According to GGA-PBEsol, the (213) surface of MoSi2-type Au2Al [I4/mmm] has a surface energy σ of 1.15 J m-2.

At the r²SCAN level, the (101) surface of ZrInAl2 [I4/mmm] shows a surface energy σ of 1.35 J m-2.